Calculated properties

LDA+U predicts that K2NaVO8 [I-42m, No. 121] has a computed bandgap of 1.30 eV. HSE06 predicts that CaS3 [Aea2, No. 41] has a computed bandgap of 1.96 eV. HSE06 predicts that TiAg [P-3m1] (4 + 4 superlattice) has a computed bandgap of 0.00 eV. PBEsol predicts that rhombohedral BaTiO3 [R3m, No. 160] ((11-20)-plane biaxial strain: +1.6%) has a computed bandgap of 2.44 eV. In experiments on unstrained BaTiO3 (tetragonal, P4mm), the band gap is 3.3 eV. r2SCAN predicts that Mg2La2Ag3AuIn2 [C2] (on the lattice of Mg2La2Ag3AuAl2) has a computed bandgap of 0.00 eV. rev-vdW-DF2 gives TaIr [Cmcm, No. 63] a computed bandgap of 0.00 eV. HSE06 predicts that TaNiSi [F-43m] (+2% biaxial strain in the (001) plane, other dimensions held) has a computed bandgap of 0.00 eV. HSE06 predicts that Ag2ZnSnS4 [I-42m, No. 121] ((110)-plane biaxial strain: -1%) has a computed bandgap of 1.38 eV. PBEsol gives CoAs2 [P21/c, No. 14] (+1% [010] uniaxial strain, lateral dimensions fixed) (remark: doubtful: the gap is so narrow that the bands may be crossed or inverted) a computed bandgap of 0.11 eV. In the lab, unstrained CoAs2 (P21/c) shows a band gap of 0.35 eV (thermal gap, approximate). AM05 gives YSc2Cu3O6 [C2/m, No. 12] a computed bandgap of 2.45 eV. HSE12 gives Cs2Sn2PSb [P3m1, No. 156] a computed bandgap of 0.76 eV. DD-RSH-CAM predicts that CsLiPdF6 [P312, No. 149] has a computed bandgap of 9.19 eV. HSE06 predicts that Ag5Sn [C2, No. 5] ((100) in-plane biaxial strain of -3%, no out-of-plane cell relaxation) has a computed bandgap of 0.00 eV. HISS gives CsIF6 [R-3, No. 148] a computed bandgap of 5.81 eV. PBEsol predicts that Ni2SnGe3 [Pn-3m, No. 224] has a computed bandgap of 0.00 eV. AM05 gives GeSi2C2Sn [I-4m2, No. 119] a computed bandgap of 0.00 eV. HSE06 gives Rb2PtF4Cl2 [I4/mmm, No. 139] a computed bandgap of 3.48 eV. RS-DDH gives Sc2InGaO6 [P-3m1, No. 164] (-3% [0001] uniaxial strain, lateral dimensions fixed) a computed bandgap of 4.25 eV. HSE06 predicts that In2GeTe [I-42d, No. 122] ((001)-plane biaxial strain: -1.6%) has a computed bandgap of 0.45 eV. PBEsol+DMFT gives V3Te [Pm-3n, No. 223] a computed bandgap of 0.00 eV. HSE06 predicts that CrB [Cmcm, No. 63] (+1.5% [001]/[010] shear strain) has a computed bandgap of 0.00 eV. In experiments on unstrained CrB (orthorhombic, Bf type, Cmcm), the band gap is 0 eV (metallic, no gap). HISS+SOC predicts that MgAs2 [Pna21, No. 33] has a computed bandgap of 2.00 eV. HSE06 predicts that L12 Pt3Co has a computed bandgap of 0.00 eV. rev-vdW-DF2 predicts that Sn3PtS4Se2Te2 [P1, No. 1] has a computed bandgap of 0.37 eV. r2SCAN gives La4N2S3 [C2/c] (+1.5% uniaxial strain along [010]) a computed bandgap of 2.03 eV. HSE06 gives HfTiRu2 [Fm-3m] (+2.4% biaxial strain in the (001) plane, other dimensions held) a computed bandgap of 0.00 eV. HSE06 predicts that In2Si2S3O3 [P1, No. 1] (+1% strain applied along the [001] axis) has a computed bandgap of 2.69 eV. PBEsol+SOC gives L11 PtCu [R-3m] a computed bandgap of 0.00 eV. HSE06 gives Ta2NbSi2 [P4/mbm, No. 127] a computed bandgap of 0.00 eV. HSE06 predicts that ZrGe [Fm-3m, No. 225] has a computed bandgap of 0.00 eV. When ZrGe (Pnma) is measured, the band gap is 0 eV (metallic, no gap). HSE06 predicts that 2H-ScCuO2 (-1% strain applied along the [0001] axis) has a computed bandgap of 3.66 eV. In experiments on unstrained ScCuO2 (phase not stated), the optical gap is 3.3 eV. DD-RSH-CAM predicts that Zn4SeS2Te [Cm, No. 8] (+3.6% [100] uniaxial strain, lateral dimensions fixed) has a computed bandgap of 1.87 eV.